First-principles data

HSE06 predicts that an O dopant on a N site paired with a Ga vacancy in gallium nitride (total magnetic moment 2 μB for q = 0 and 1 μB for q = -1) (remark: the spin is unsure; such values missed their lab check) has an emission width at 0 K (hole capture at charge -1) of 0.33 eV.
DD-r2SCAN gives Rh on Ga's site in beta-Ga2O3 (space group C2/m) (on the Ga site with 6 O neighbours at a mean 2.00 Å, net spin 1 μB at charge +1 and 0 μB at charge 0) (remark: such values missed their lab check) an emission width at 0 K (electron capture at charge +1) of 0.54 eV.
HISS predicts that a C dopant on a Si site paired with a Hf dopant on a Si site in β-silicon nitride (space group #176) (total magnetic moment 1 μB for q = +1 and 0 μB for q = 0, metastable configuration at q = 0) (remark: such values missed their lab check) has an emission width at 0 K (electron capture at charge +1) of 0.60 eV.
DD-r2SCAN gives antisite Al on the N sublattice in aluminum nitride (total magnetic moment 1 μB for q = -1 and 0 μB for q = -2) (remark: such values missed their lab check) an emission width at 0 K (electron capture at charge -1) of 0.49 eV and an emission width at 0 K (hole capture at charge -2) of 0.50 eV.
HISS predicts that a W dopant on a Si site in 3C-silicon carbide (space group #216) (total magnetic moment 0 μB for q = +2 and 1 μB for q = +1) (remark: such values missed their lab check) has an emission width at 0 K (electron capture at charge +2) of 0.42 eV and an emission width at 0 K (hole capture at charge +1) of 0.43 eV.
DD-r2SCAN gives B on Si's site next to Se on Si's site in diamond cubic Si (space group Fd-3m) (net spin 0 μB at charge +1 and 1 μB at charge 0) (remark: such values missed their lab check) an emission width at 0 K (electron capture at charge +1) of 0.07 eV and an emission width at 0 K (hole capture at charge 0) of 0.08 eV.
HISS predicts that a S dopant on an O site paired with a Zr dopant on a Si site in quartz (silica) (space group #154) (total magnetic moment 0 μB for q = 0 and 1 μB for q = -1) (remark: such values missed their lab check) has an emission width at 0 K (hole capture at charge -1) of 0.58 eV.
DD-r2SCAN gives S on C's site next to interstitial H in C (space group Fd-3m) (net spin 0 μB at charge +1 and 1 μB at charge 0) (remark: such values missed their lab check) an emission width at 0 K (electron capture at charge +1) of 0.31 eV and an emission width at 0 K (hole capture at charge 0) of 0.46 eV.
HISS predicts that Sc on Hf's site next to a vacancy of O in HfZrO4 (space group Pc) (on the O site with 2 Hf + 2 Zr neighbours at a mean 2.19 Å, net spin 1 μB at charge 0 and 0 μB at charge -1, in a metastable form at charge 0) (remark: such values missed their lab check) has an emission width at 0 K (electron capture at charge 0) of 0.49 eV.
DD-r2SCAN predicts that a Ni dopant on a La site in A-lanthana (total magnetic moment 2 μB for q = -1 and 1 μB for q = -2, metastable configuration at q = -1) (remark: it has rearranged away from the named sites; the host also self-traps holes; such values missed their lab check) has an emission width at 0 K (hole capture at charge -2) of 0.47 eV.
HSE06 gives a Nb dopant on a Hf site paired with a Si dopant on a Hf site in monoclinic hafnia (total magnetic moment 0 μB for q = +1 and 1 μB for q = 0) (remark: the host also self-traps holes; such values missed their lab check) an emission width at 0 K (hole capture at charge 0) of 0.56 eV.
DD-r2SCAN gives Cd on Zr's site in monoclinic ZrO2 (space group P21/c) (net spin 1 μB at charge -1 and 0 μB at charge -2) (remark: one charge is never the lowest (negative U); such values missed their lab check) an emission width at 0 K (electron capture at charge -1) of 0.60 eV.